Calculated properties

TaMo2CN2 (Amm2)
functional: DFT (PBEsol)
remark: doubtful: it includes the strain energy of another functional's geometry
formation energy: -0.9 eV/atom